DFT results

crystal & space group & method & result \\
\hline
BaSnSO6 & F-43m & DFT-LDA & softest optical mode frequency at q = 0 (negative if unstable) -170.4 cm⁻¹ \\
trigonal ordered ScTe$_{0.5}$Se$_{0.5}$ & P3m1 & PBE+D3(BJ) & average volume per atom 23.9 Å³ per atom \\